DFT results

compound & theory & remark & n-type Schottky barrier height [eV] & p-type Schottky barrier height [eV] \\
\hline
Cmcm Pd3S(001) on Pmc21 AlGaN2(100) [wurtzite (11-20)] & r²SCAN+rVV10 with HSE06 band edges & this method failed a lab check: a barrier's change between two metals on one substrate & 2.34 & 2.04 \\